Within LDA, Mo₂GaC MAX phase is found to have a density of states within about 0.2 eV of the Fermi energy of 0.585 states/eV per atom.